{"formula": "tetragonal Ca₆Al₇O₁₆F", "sg": "I4̄2d", "xc": "r2SCAN shifted to the HSE06 gap", "onset of direct absorption at 1 per μm [eV]": 5.86, "theoretical onset above band gap [eV]": 0.41, "onset of direct absorption at 10 per μm [eV]": 6.60, "direct absorption at 589 nm [per μm]": 0.00, "efficiency of an ideal solar cell 0.5 μm thick by direct absorption [%]": 0.0}